First-principles data

tetragonal Ba2CuWO6 (I4/mmm) by r²SCAN → ab-plane effective electron mass 2.3 m0
rhombohedral Rb2AmTe3O12 (R-3m) by r²SCAN → ab-plane effective electron mass 7.1 m0, me*[001] 4.3 m0
triclinic Mn(C3H6O)2(SCN)2 (P-1) by r²SCAN+rVV10 → conduction-band effective mass at 2° to the b direction 1.9 m0, electron mass 12° off the [10−1] direction 49 m0
orthorhombic LiH2F3 (Pnma) by r²SCAN+rVV10 → a-axis electron effective mass 0.63 m0, me*[001] 0.67 m0, conduction-band effective mass along b 0.69 m0
triclinic C28H34CoN4O12 (P-1) by r²SCAN+rVV10 → electron m* at 3° relative to the a axis 17 m0
PbWF5 (C2/c) by r²SCAN+U → conduction-band effective mass along b 0.55 m0, electron effective mass at 3° from the c axis 0.64 m0, electron eff. mass (3° off the (100) normal) 1.3 m0
Cs2K5O2Br3 (I4/mmm) by r²SCAN+rVV10 → ab-plane effective electron mass 0.39 m0, me*[001] 0.43 m0
monoclinic Tl3NdY2Se6 (C2/m) by r²SCAN+rVV10 → a-axis electron effective mass 0.52 m0, conduction-band effective mass along b 0.58 m0, conduction-band effective mass normal to the (001) plane 6.0 m0
triclinic MnOs2O8 (P-1) by r²SCAN+rVV10 → electron mass 10° off the [01−1] direction 0.61 m0, electron mass 11° off the [011] direction 1.5 m0, electron m* at 3° relative to the a axis 17 m0
orthorhombic PbSnS2 (Pmc21) by r²SCAN+rVV10 → a-axis electron effective mass 0.19 m0, conduction-band effective mass along b 0.21 m0, me*[001] 0.43 m0
C7H6FNO (P21/c) by r²SCAN+rVV10 → conduction-band effective mass along b 1.6 m0, me* at 15° from the ab-plane normal 3.5 m0, electron m* at 15° relative to the a axis 7.4 m0
rhombohedral Tl3Bi3PaSe8 (R-3m) by r²SCAN+rVV10 → ab-plane effective electron mass 0.49 m0, me*[001] 0.35 m0